Relaxed structures from a DFT study of interstitial H in amorphous In-Mg oxide (In:Mg = 5:1)

They can include metastable forms and reference structures, such as a clean host or a free molecule. Learned potentials proposed many of the starting structures, and made any amorphous part.

A periodic cell (HIn50Mg10O85, charge +1), relaxed in r2SCAN:
146
Lattice="12.3507 0 0 0 12.3507 0 0 0 12.3507" pbc="T T T"
In 5.039 0.364 0.008
O 5.566 9.313 0.031
O 0.828 11.896 0.154
In 11.753 1.15 0.394
In 2.259 6.438 0.383
In 11.79 4.323 0.538
O 3.309 4.429 0.503
O 1.991 8.629 0.637
O 8.766 6.936 0.744
In 6.893 7.832 0.673
O 9.604 0.324 0.832
O 3.742 11.116 0.79
O 5.349 6.437 0.89
O 5.51 2.166 0.977
In 8.612 2.229 1.068
In 5.654 4.249 1.129
O 7.889 4.304 1.148
In 8.506 10.975 1.324
O 10.657 2.781 1.392
O 6.528 11.947 1.363
In 10.647 7.972 1.505
O 10.736 10.2 1.539
In 2.146 12.264 1.826
O 10.984 5.846 1.917
O 7.362 9.341 2.109
In 5.316 10.33 2.132
O 0.017 0.759 2.434
O 0.635 4.017 2.425
In 8.968 5.568 2.508
O 2.484 6.372 2.463
O 2.96 1.637 2.63
In 2.737 3.787 2.556
O 0.185 8.002 2.589
In 2.208 8.661 2.728
Mg 4.567 6.577 2.804
In 5.831 1.253 2.865
O 7.806 1.851 2.892
O 4.704 4.627 2.913
Mg 0.487 6.001 2.875
O 4.411 8.601 3.03
O 1.853 10.693 3.129
In 11.034 11.695 3.245
In 11.616 2.617 3.351
O 7.512 6.719 3.525
O 9.95 7.969 3.554
O 8.985 11.03 3.571
O 4.879 11.877 3.613
O 9.766 4.085 3.887
In 8.157 8.875 4.037
H 8.538 11.656 4.168
O 5.145 2.395 4.446
O 10.454 1.234 4.507
In 11.78 8.332 4.482
In 8.5 2.405 4.72
O 2.702 3.655 4.694
In 3.225 1.575 4.791
O 0.22 6.187 4.803
O 11.775 10.466 4.786
Mg 4.644 4.344 4.851
O 2.149 8.463 4.917
O 6.476 9.751 5.037
O 5.057 6.457 5.147
In 4.56 8.582 5.202
In 1.767 10.619 5.231
In 10.924 5.108 5.275
O 12.105 3.371 5.412
O 1.682 0.381 5.454
In 7.251 6.239 5.502
O 7.155 0.867 5.603
O 7.275 4.061 5.564
In 5.511 11.76 5.609
O 3.803 10.429 6.024
Mg 1.48 3.995 6.137
O 8.49 8.067 6.156
Mg 5.865 2.413 6.322
Mg 1.444 7.158 6.295
O 11.941 8.088 6.532
O 4.36 1.01 6.619
In 11.093 2.055 6.637
In 11.002 10.772 6.736
O 8.925 10.989 6.724
O 9.08 2.442 6.808
O 4.838 4.097 6.806
O 9.741 5.58 6.832
In 7.27 9.593 7.092
O 2.105 5.508 7.196
O 0.902 10.636 7.233
Mg 5.024 6.172 7.281
O 5.317 8.342 7.251
O 11.589 0.293 7.457
In 1.566 0.397 7.547
In 8.073 0.449 7.498
In 8.159 4.252 7.505
In 10.184 7.547 7.492
O 1.743 2.588 7.62
O 7.015 6.07 7.623
O 6.188 11.373 7.671
O 2.373 8.215 7.966
In 3.848 9.728 8.046
O 6.594 1.945 8.223
In 3.482 3.747 8.278
O 10.81 9.469 8.442
O 11.181 3.17 8.537
In 4.907 0.556 8.645
In 0.596 9.129 8.692
O 3.119 11.786 8.773
O 4.304 5.708 9.041
Mg 7.573 7.23 9.117
O 9.216 0.637 9.198
In 2.239 6.386 9.168
O 0.241 7.089 9.241
O 7.665 9.219 9.171
Mg 11.212 0.175 9.428
O 0.798 0.763 9.539
O 9.545 7.218 9.499
In 0.537 2.862 9.599
O 8.101 4.109 9.577
O 4.342 2.456 9.799
O 2.096 4.253 9.898
In 9.668 2.769 9.967
O 4.513 9.693 9.981
In 6.485 2.66 10.211
In 9.611 9.429 10.226
O 5.887 0.018 10.5
O 1.417 9.949 10.551
In 6.416 10.281 10.57
In 11.252 6.54 10.681
O 10.859 11.07 10.731
In 2.066 11.973 10.674
O 10.872 1.439 10.941
In 5.04 6.114 10.946
O 6.976 6.925 10.929
O 3.229 7.143 11.039
Mg 9.192 0.106 11.16
O 10.261 4.718 11.276
O 8.107 1.996 11.396
O 6.076 4.352 11.399
In 2.864 2.994 11.474
O 8.276 10.566 11.54
In 8.217 5.273 11.569
O 10.959 8.377 11.736
In 3.459 9.273 11.71
O 0.69 2.808 11.844
O 3.084 0.99 11.873
O 0.428 5.91 12.011
In 12.168 10.1 12.117

A periodic cell (HIn50Mg10O85, charge +1), relaxed in HSE06:
146
Lattice="12.3507 0 0 0 12.3507 0 0 0 12.3507" pbc="T T T"
In 5.029 0.371 0.008
O 5.575 9.302 0.029
O 0.809 11.916 0.155
In 11.743 1.175 0.396
In 2.269 6.422 0.384
In 11.78 4.334 0.536
O 3.294 4.401 0.514
In 6.889 7.826 0.683
O 2.139 8.566 0.67
O 9.572 0.33 0.815
O 8.751 6.94 0.759
O 3.751 11.129 0.793
O 5.358 6.429 0.898
O 5.482 2.156 1.004
In 8.606 2.227 1.062
In 5.635 4.238 1.127
O 7.876 4.302 1.141
In 8.485 10.98 1.31
O 10.644 2.795 1.38
O 6.515 11.941 1.353
In 10.649 7.986 1.52
O 10.722 10.225 1.522
In 2.134 12.258 1.822
O 10.961 5.851 1.913
O 7.348 9.34 2.121
In 5.306 10.33 2.125
O 12.322 0.762 2.43
O 0.616 4.009 2.423
In 8.97 5.543 2.492
O 2.473 6.344 2.466
O 0.188 7.996 2.527
O 2.909 1.63 2.647
In 2.717 3.784 2.568
In 2.197 8.666 2.738
Mg 4.511 6.569 2.77
In 5.85 1.24 2.87
O 7.804 1.873 2.889
O 4.692 4.627 2.911
Mg 0.47 6.005 2.857
O 4.401 8.595 3.086
O 1.88 10.704 3.126
In 11.593 2.624 3.345
In 11.015 11.7 3.254
O 8.975 11.062 3.543
O 7.616 6.723 3.579
O 10.021 8.069 3.568
O 4.931 11.86 3.622
O 9.767 4.084 3.888
In 8.209 8.877 4.033
H 8.515 11.687 4.122
O 5.142 2.379 4.44
O 10.443 1.258 4.508
In 11.884 8.36 4.477
In 8.499 2.408 4.72
O 2.706 3.645 4.698
In 3.227 1.579 4.793
Mg 4.656 4.331 4.846
O 0.207 6.171 4.782
O 11.757 10.5 4.796
O 1.846 8.503 4.873
O 6.557 9.771 5.051
O 5.115 6.46 5.173
In 4.757 8.58 5.205
In 1.767 10.622 5.231
In 10.929 5.108 5.264
O 12.098 3.369 5.422
O 1.729 0.361 5.482
In 7.311 6.223 5.528
O 7.164 0.867 5.603
O 7.282 4.051 5.58
In 5.516 11.761 5.618
O 3.819 10.336 5.984
Mg 1.481 3.987 6.138
O 8.493 8.078 6.186
Mg 5.865 2.402 6.32
Mg 1.398 7.149 6.305
O 11.909 8.048 6.54
O 4.376 0.985 6.613
In 11.086 2.057 6.633
O 9.083 2.442 6.805
O 4.825 4.082 6.8
O 9.715 5.582 6.79
In 11.018 10.774 6.751
O 8.948 11.011 6.776
In 7.317 9.62 7.115
O 2.072 5.507 7.198
O 0.898 10.632 7.244
Mg 5.059 6.142 7.278
O 5.37 8.35 7.268
O 11.594 0.304 7.45
In 8.074 0.469 7.496
In 8.18 4.241 7.507
In 10.172 7.544 7.481
In 1.559 0.385 7.558
O 1.758 2.578 7.622
O 7.036 6.05 7.636
O 6.187 11.371 7.658
O 2.374 8.216 7.964
In 3.864 9.701 8.029
O 6.585 1.931 8.228
In 3.487 3.734 8.28
O 10.826 9.468 8.445
O 11.181 3.149 8.55
In 4.905 0.546 8.649
In 0.601 9.125 8.701
O 3.119 11.776 8.767
O 4.308 5.696 9.021
Mg 7.584 7.23 9.116
O 9.205 0.677 9.195
In 2.251 6.38 9.152
O 7.662 9.22 9.187
O 0.276 7.101 9.287
Mg 11.195 0.208 9.417
O 0.794 0.764 9.54
O 9.56 7.23 9.486
In 0.546 2.86 9.582
O 8.109 4.098 9.573
O 4.355 2.456 9.793
O 2.105 4.233 9.892
In 9.667 2.769 9.975
O 4.512 9.68 9.972
In 6.487 2.677 10.195
In 9.6 9.432 10.204
O 5.858 12.339 10.506
O 1.375 9.96 10.582
In 6.409 10.277 10.58
In 11.262 6.571 10.7
O 10.81 11.096 10.695
In 2.052 11.964 10.669
In 5.051 6.098 10.921
O 6.979 6.904 10.924
O 10.857 1.444 10.952
O 3.244 7.1 11.027
Mg 9.178 0.116 11.151
O 10.254 4.758 11.278
O 8.085 2.012 11.397
O 6.065 4.346 11.402
In 2.845 2.986 11.475
O 8.268 10.561 11.536
In 8.216 5.275 11.58
O 10.939 8.404 11.74
In 3.488 9.248 11.697
O 3.082 0.986 11.837
O 0.673 2.82 11.829
O 0.422 5.922 12.04
In 12.075 10.176 12.095

A periodic cell (HIn50Mg10O85, charge +1), relaxed in r2SCAN:
146
Lattice="12.3507 0 0 0 12.3507 0 0 0 12.3507" pbc="T T T"
In 5.042 0.364 0.01
O 5.548 9.296 0.023
O 0.835 11.898 0.159
In 11.73 1.116 0.41
In 2.251 6.432 0.387
In 11.802 4.305 0.545
O 3.304 4.43 0.516
O 1.97 8.631 0.628
O 8.77 6.941 0.743
In 6.887 7.829 0.692
O 9.591 0.309 0.847
O 3.736 11.113 0.776
O 5.344 6.429 0.89
O 5.51 2.168 0.98
In 8.619 2.231 1.071
In 5.67 4.246 1.146
O 7.905 4.312 1.155
O 10.666 2.765 1.399
In 8.496 10.97 1.425
O 6.514 11.951 1.374
In 10.66 7.959 1.488
O 10.809 10.143 1.494
In 2.134 12.262 1.832
O 11 5.835 1.893
O 7.288 9.325 2.12
In 5.291 10.332 2.136
O 0.635 4.004 2.444
O 12.322 0.711 2.461
In 8.982 5.592 2.529
O 2.484 6.363 2.466
O 2.935 1.636 2.637
In 2.741 3.786 2.566
O 0.198 7.983 2.598
In 2.211 8.643 2.726
Mg 4.583 6.574 2.811
In 5.853 1.244 2.867
O 7.794 1.92 2.894
O 4.709 4.623 2.922
Mg 0.487 5.988 2.894
O 4.402 8.591 3.025
O 1.944 10.68 3.131
In 10.932 11.67 3.256
In 11.622 2.595 3.365
O 7.485 6.724 3.507
O 9.935 7.868 3.55
O 9.007 10.934 3.552
O 4.873 11.887 3.627
O 9.776 4.092 3.894
In 8.199 8.953 4.016
O 5.152 2.386 4.454
In 11.748 8.325 4.462
O 10.449 1.264 4.561
In 8.508 2.396 4.735
O 2.712 3.648 4.705
In 3.24 1.564 4.788
O 0.213 6.209 4.825
O 11.847 10.459 4.757
Mg 4.647 4.342 4.858
O 2.199 8.457 4.938
O 6.454 9.743 5.065
O 5.052 6.457 5.153
In 4.518 8.577 5.196
In 1.808 10.625 5.217
In 10.93 5.102 5.286
O 12.116 3.374 5.435
O 1.696 0.38 5.469
In 7.247 6.257 5.477
H 8.875 11.28 5.52
O 7.285 4.075 5.577
In 5.54 11.765 5.607
O 7.156 0.902 5.652
O 3.822 10.446 6.053
Mg 1.495 3.99 6.151
O 8.487 8.132 6.162
Mg 5.864 2.424 6.335
Mg 1.432 7.171 6.307
O 11.923 8.16 6.522
O 9.032 11.089 6.473
O 4.375 0.999 6.641
In 11.093 2.044 6.643
In 11.171 10.747 6.718
O 9.082 2.46 6.846
O 4.84 4.1 6.816
O 9.746 5.616 6.832
In 7.12 9.49 7.113
O 2.106 5.514 7.201
Mg 5.02 6.166 7.284
O 5.25 8.327 7.266
O 0.976 10.624 7.263
O 11.614 0.282 7.464
In 8.047 0.51 7.537
In 8.172 4.287 7.507
In 10.169 7.586 7.481
In 1.603 0.409 7.56
O 1.76 2.589 7.636
O 7.022 6.113 7.61
O 6.292 11.39 7.66
O 2.341 8.204 7.986
In 3.776 9.73 8.063
O 6.578 1.966 8.253
In 3.498 3.741 8.299
O 10.78 9.529 8.423
O 11.18 3.149 8.555
In 4.925 0.547 8.663
In 0.579 9.124 8.735
O 3.135 11.793 8.8
O 4.311 5.702 9.052
Mg 7.597 7.22 9.139
O 9.217 0.542 9.196
In 2.232 6.372 9.175
O 0.222 7.079 9.216
O 7.676 9.222 9.154
Mg 11.217 0.148 9.438
O 0.802 0.755 9.544
O 9.56 7.233 9.491
In 0.543 2.852 9.609
O 8.107 4.12 9.578
O 4.346 2.452 9.822
O 2.098 4.248 9.906
In 9.676 2.777 9.996
O 4.527 9.671 9.966
In 6.483 2.685 10.231
In 9.626 9.419 10.264
O 5.896 12.344 10.506
O 1.438 9.949 10.555
In 6.425 10.26 10.594
In 11.255 6.509 10.67
O 10.891 11.045 10.749
In 2.067 11.982 10.696
O 10.852 1.409 10.947
O 6.98 6.932 10.938
In 5.04 6.125 10.958
O 3.219 7.139 11.041
Mg 9.188 0.068 11.183
O 10.259 4.698 11.277
O 8.111 1.992 11.391
O 6.083 4.366 11.414
In 2.86 2.995 11.492
In 8.222 5.283 11.592
O 8.282 10.528 11.583
O 10.988 8.341 11.707
In 3.458 9.269 11.704
O 0.683 2.784 11.847
O 3.091 0.997 11.886
O 0.445 5.871 11.978
In 12.205 10.067 12.145

A periodic cell (HIn50Mg10O85, charge +1), relaxed in HSE06:
146
Lattice="12.3507 0 0 0 12.3507 0 0 0 12.3507" pbc="T T T"
In 5.033 0.37 0.015
O 5.558 9.279 0.014
O 0.824 11.916 0.162
In 11.729 1.142 0.409
In 2.26 6.414 0.383
In 11.792 4.319 0.547
O 3.285 4.4 0.526
In 6.88 7.819 0.708
O 2.076 8.575 0.653
O 9.568 0.314 0.829
O 8.756 6.944 0.756
O 3.742 11.121 0.786
O 5.355 6.412 0.893
O 5.485 2.155 1.015
In 8.621 2.23 1.066
In 5.659 4.231 1.15
O 7.899 4.311 1.161
O 10.66 2.778 1.391
In 8.471 10.985 1.411
O 6.5 11.947 1.37
In 10.664 7.976 1.491
O 10.817 10.156 1.477
In 2.123 12.238 1.839
O 10.989 5.855 1.892
O 7.275 9.33 2.119
In 5.285 10.332 2.138
O 0.617 4.001 2.448
O 12.28 0.709 2.457
In 8.986 5.588 2.523
O 2.471 6.343 2.462
In 2.721 3.768 2.573
O 0.204 7.996 2.598
O 2.879 1.618 2.654
In 2.216 8.633 2.735
Mg 4.54 6.561 2.783
In 5.88 1.231 2.881
O 7.802 1.935 2.893
O 4.688 4.617 2.918
Mg 0.479 5.996 2.883
O 4.406 8.583 3.034
O 1.956 10.669 3.145
In 10.93 11.65 3.243
In 11.606 2.599 3.363
O 7.543 6.731 3.535
O 9.948 7.942 3.538
O 9.007 10.944 3.517
O 4.915 11.878 3.637
O 9.785 4.109 3.899
In 8.198 8.97 4.012
O 5.149 2.377 4.448
In 11.754 8.334 4.459
O 10.443 1.295 4.566
In 8.509 2.406 4.736
O 2.708 3.627 4.706
In 3.248 1.557 4.79
O 0.197 6.221 4.807
O 11.845 10.464 4.759
Mg 4.635 4.33 4.854
O 2.211 8.454 4.942
O 6.461 9.729 5.078
O 5.066 6.452 5.165
In 4.527 8.566 5.195
In 1.825 10.614 5.228
In 10.947 5.097 5.29
O 1.74 0.356 5.492
O 12.119 3.374 5.451
In 7.237 6.253 5.476
H 8.904 11.32 5.523
O 7.164 0.908 5.648
O 7.302 4.084 5.587
In 5.55 11.757 5.617
O 3.836 10.426 6.062
Mg 1.507 3.971 6.164
O 8.485 8.149 6.178
Mg 5.865 2.416 6.334
Mg 1.423 7.169 6.301
O 11.92 8.146 6.513
O 9.072 11.137 6.469
O 4.397 0.981 6.639
In 11.081 2.046 6.639
In 11.188 10.762 6.719
O 9.083 2.473 6.843
O 4.829 4.088 6.811
O 9.776 5.623 6.833
In 7.095 9.465 7.123
O 2.082 5.516 7.199
Mg 5.034 6.148 7.283
O 5.24 8.319 7.267
O 0.974 10.617 7.264
O 11.633 0.297 7.456
In 8.045 0.517 7.53
In 8.209 4.308 7.497
In 10.163 7.602 7.463
In 1.602 0.402 7.568
O 1.784 2.578 7.647
O 7.038 6.115 7.605
O 6.315 11.383 7.649
O 2.335 8.208 7.997
In 3.772 9.716 8.064
O 6.569 1.941 8.26
In 3.511 3.728 8.309
O 10.792 9.533 8.408
O 11.186 3.123 8.568
In 4.928 0.537 8.668
In 0.578 9.12 8.74
O 3.133 11.793 8.799
O 4.314 5.688 9.042
Mg 7.615 7.207 9.145
O 9.212 0.587 9.186
In 2.241 6.366 9.161
O 7.655 9.211 9.161
O 0.248 7.089 9.256
Mg 11.208 0.183 9.426
O 0.802 0.756 9.547
O 9.577 7.259 9.474
In 0.553 2.849 9.598
O 8.116 4.113 9.561
O 4.362 2.456 9.822
O 2.104 4.231 9.902
In 9.671 2.771 9.992
O 4.511 9.676 9.97
In 6.491 2.703 10.21
In 9.607 9.422 10.236
O 5.868 12.316 10.516
O 1.393 9.962 10.575
In 6.415 10.254 10.603
In 11.259 6.536 10.684
O 10.844 11.065 10.707
In 2.059 11.975 10.693
In 5.053 6.105 10.943
O 6.987 6.903 10.936
O 10.841 1.415 10.957
O 3.237 7.1 11.033
Mg 9.185 0.075 11.171
O 10.25 4.734 11.278
O 8.098 2.015 11.392
O 6.081 4.355 11.422
In 2.846 2.986 11.491
In 8.221 5.278 11.613
O 8.275 10.529 11.57
O 10.966 8.365 11.707
In 3.482 9.243 11.707
O 0.668 2.798 11.837
O 3.094 0.993 11.851
O 0.434 5.885 12.005
In 12.126 10.134 12.106

A periodic cell (HIn50Mg10O85, charge +1), relaxed in r2SCAN:
146
Lattice="12.3507 0 0 0 12.3507 0 0 0 12.3507" pbc="T T T"
In 5.042 0.34 0.006
O 5.621 9.347 0.13
O 0.765 11.868 0.127
In 11.592 1.051 0.281
In 2.248 6.391 0.404
O 3.274 4.388 0.52
O 9.476 0.358 0.579
In 11.77 4.274 0.586
O 1.921 8.649 0.67
O 8.747 6.924 0.768
O 5.541 2.178 0.921
O 5.384 6.476 0.912
In 6.933 7.895 0.877
O 3.738 11.113 0.853
In 8.477 2.202 1.016
In 5.569 4.275 1.089
O 7.833 4.267 1.052
O 10.569 2.718 1.314
O 10.968 10.076 1.294
In 8.579 11.042 1.38
O 6.534 11.99 1.387
In 10.585 7.934 1.516
In 2.128 12.311 1.774
O 10.905 5.812 2.002
In 5.364 10.361 2.21
O 7.427 9.457 2.28
O 12.27 0.719 2.381
O 0.556 3.932 2.443
In 8.861 5.477 2.473
O 2.349 6.284 2.456
O 2.933 1.673 2.631
In 2.698 3.882 2.607
O 0.121 7.953 2.68
In 2.181 8.564 2.768
In 5.756 1.29 2.852
O 7.725 1.918 2.884
O 4.702 4.633 2.926
Mg 0.42 5.941 2.877
Mg 5.073 6.577 2.977
O 4.4 8.597 3.038
In 11.582 11.157 2.961
O 1.527 10.69 3.054
In 11.498 2.501 3.294
O 7.219 6.439 3.313
O 9.448 11.257 3.336
O 9.804 8.109 3.572
O 4.795 11.916 3.625
O 9.693 4.003 3.841
H 9.841 0.442 4.191
In 8.452 9.634 4.304
O 5.116 2.382 4.496
In 11.653 8.175 4.545
O 10.202 1.289 4.571
O 2.706 3.682 4.73
In 3.173 1.596 4.794
In 8.314 2.475 4.758
O 0.304 5.976 4.832
Mg 4.7 4.344 4.877
O 2.186 8.453 4.93
O 11.831 10.297 4.865
O 6.415 9.862 5.057
In 10.892 5.039 5.168
O 5.098 6.5 5.151
In 4.519 8.622 5.212
In 1.71 10.569 5.274
O 1.664 0.339 5.43
O 12.019 3.256 5.363
In 7.319 6.377 5.393
O 7.203 4.143 5.549
In 5.436 11.787 5.631
O 7.067 0.92 5.678
Mg 1.373 4.116 6.041
O 8.44 8.115 6.073
O 3.735 10.45 6.069
Mg 1.453 7.176 6.348
O 8.835 10.875 6.296
Mg 5.776 2.385 6.411
O 11.927 7.851 6.53
O 9.642 5.582 6.65
O 4.267 1.02 6.688
In 10.907 10.84 6.68
In 11.016 2.174 6.786
O 8.991 2.451 6.9
O 4.847 4.118 6.86
In 7.157 9.54 7.115
O 2.09 5.514 7.243
O 5.253 8.365 7.243
Mg 5.073 6.209 7.277
O 0.823 10.691 7.287
O 11.496 0.344 7.42
In 10.099 7.503 7.426
In 8.04 0.341 7.465
In 1.589 0.416 7.524
In 8.099 4.315 7.476
O 1.646 2.636 7.578
O 7.045 6.166 7.584
O 6.171 11.375 7.673
O 2.274 8.298 7.978
In 3.797 9.733 8.123
O 10.648 9.406 8.202
O 6.593 1.899 8.275
In 3.393 3.827 8.25
O 11.132 3.333 8.609
In 4.921 0.535 8.714
In 0.477 9.268 8.813
O 3.128 11.782 8.816
O 4.292 5.805 9.041
Mg 7.624 7.218 9.143
O 7.711 9.193 9.132
O 9.151 12.149 9.099
In 2.245 6.492 9.189
Mg 11.183 0.007 9.38
O 0.286 7.219 9.375
O 0.765 0.77 9.489
In 0.546 2.867 9.538
O 9.579 7.143 9.453
O 8.09 4.23 9.562
O 4.291 2.475 9.78
O 2.07 4.283 9.917
O 4.636 9.51 9.997
In 6.414 2.843 10.133
In 9.728 3.023 10.147
In 9.695 9.501 10.133
O 11.524 10.618 10.31
O 5.937 12.259 10.543
O 1.757 9.913 10.598
In 6.498 10.175 10.608
In 11.248 6.524 10.687
In 2.005 11.998 10.68
O 10.675 1.299 10.757
In 5.058 6.279 10.935
Mg 8.804 0.199 10.997
O 6.988 7.048 10.954
O 3.205 7.174 11.111
O 8.039 2.077 11.252
O 6.007 4.465 11.363
O 10.21 4.744 11.357
In 2.812 2.983 11.467
O 8.397 10.521 11.54
In 8.148 5.38 11.589
O 10.936 8.297 11.735
O 0.567 2.743 11.77
In 3.519 9.295 11.772
O 3.068 0.983 11.897
O 0.388 5.868 12.072
In 0.121 9.812 12.098

A periodic cell (HIn50Mg10O85, charge +1), relaxed in HSE06:
146
Lattice="12.3507 0 0 0 12.3507 0 0 0 12.3507" pbc="T T T"
In 5.032 0.355 0.011
O 5.611 9.351 0.101
O 0.777 11.883 0.129
In 11.595 1.046 0.288
In 2.23 6.394 0.392
O 3.261 4.381 0.523
O 9.469 0.357 0.589
In 11.77 4.274 0.576
O 1.943 8.647 0.668
O 8.728 6.937 0.768
In 6.928 7.914 0.834
O 5.427 6.464 0.922
O 3.741 11.132 0.857
O 5.503 2.175 0.963
In 8.499 2.208 1.022
In 5.558 4.268 1.1
O 7.835 4.264 1.058
O 10.58 2.72 1.305
O 11.001 10.072 1.295
In 8.538 11.063 1.377
O 6.52 11.992 1.38
In 10.578 7.949 1.517
In 2.118 12.29 1.791
O 10.888 5.827 1.963
In 5.349 10.362 2.197
O 7.403 9.461 2.257
O 12.236 0.706 2.385
O 0.534 3.933 2.444
O 2.299 6.275 2.431
In 8.866 5.48 2.467
O 2.867 1.666 2.643
In 2.675 3.888 2.607
O 0.11 7.965 2.676
In 2.174 8.544 2.768
In 5.791 1.282 2.866
O 7.741 1.932 2.884
O 4.674 4.655 2.923
Mg 0.382 5.949 2.861
Mg 5.141 6.577 2.987
O 4.402 8.597 3.043
In 11.563 11.149 2.963
O 1.534 10.679 3.063
In 11.498 2.503 3.289
O 9.432 11.245 3.314
O 7.251 6.409 3.357
O 9.806 8.147 3.568
O 4.836 11.916 3.629
O 9.709 4.02 3.845
H 9.842 0.467 4.173
In 8.444 9.64 4.295
O 5.112 2.393 4.476
In 11.646 8.176 4.539
O 10.2 1.307 4.552
O 2.686 3.666 4.724
In 3.184 1.59 4.782
In 8.324 2.487 4.761
O 0.233 6.026 4.803
Mg 4.658 4.345 4.869
O 2.19 8.451 4.927
O 11.826 10.303 4.861
O 6.431 9.858 5.066
In 10.891 5.019 5.2
O 5.114 6.509 5.157
In 4.528 8.622 5.209
In 1.714 10.559 5.273
O 1.705 0.321 5.449
O 12.018 3.25 5.392
In 7.314 6.366 5.421
O 7.233 4.14 5.581
In 5.446 11.784 5.636
O 7.079 0.928 5.669
Mg 1.392 4.055 6.084
O 8.439 8.097 6.093
O 3.745 10.436 6.064
Mg 1.433 7.175 6.34
O 8.844 10.865 6.296
Mg 5.784 2.396 6.395
O 11.918 7.875 6.526
O 4.3 1.015 6.667
O 9.686 5.573 6.703
In 10.909 10.83 6.678
In 11.015 2.162 6.805
O 4.822 4.122 6.845
O 9.006 2.455 6.891
In 7.165 9.541 7.114
O 2.05 5.51 7.242
O 5.259 8.37 7.238
Mg 5.083 6.203 7.28
O 0.828 10.678 7.285
O 11.501 0.331 7.408
In 10.104 7.516 7.427
In 8.031 0.348 7.458
In 1.585 0.396 7.527
In 8.133 4.317 7.49
O 1.675 2.615 7.597
O 7.05 6.149 7.6
O 6.187 11.38 7.664
O 2.275 8.297 7.986
In 3.797 9.726 8.111
O 10.653 9.417 8.209
O 6.591 1.897 8.272
In 3.411 3.82 8.265
O 11.143 3.288 8.633
In 4.921 0.543 8.701
In 0.478 9.268 8.812
O 3.13 11.794 8.801
O 4.279 5.803 9.034
Mg 7.634 7.227 9.141
O 7.702 9.201 9.137
O 9.147 12.199 9.089
In 2.241 6.487 9.173
Mg 11.175 0.008 9.379
O 0.299 7.232 9.4
O 0.761 0.759 9.484
In 0.562 2.85 9.541
O 9.591 7.175 9.453
O 8.103 4.203 9.567
O 4.314 2.488 9.772
O 2.078 4.262 9.912
O 4.619 9.552 9.988
In 6.432 2.831 10.13
In 9.694 9.498 10.137
In 9.74 3.017 10.17
O 11.507 10.618 10.317
O 5.911 12.27 10.546
O 1.746 9.929 10.607
In 6.486 10.204 10.59
In 11.247 6.54 10.695
In 2.009 12.005 10.672
O 10.676 1.291 10.776
In 5.058 6.241 10.927
O 6.98 7.01 10.936
Mg 8.82 0.205 11
O 3.224 7.154 11.115
O 8.043 2.079 11.269
O 10.2 4.758 11.349
O 6.002 4.44 11.373
In 2.81 2.986 11.47
O 8.387 10.529 11.527
In 8.14 5.37 11.604
O 10.939 8.301 11.743
O 0.564 2.744 11.762
In 3.516 9.287 11.756
O 3.081 0.992 11.85
O 0.387 5.851 12.052
In 0.117 9.83 12.094
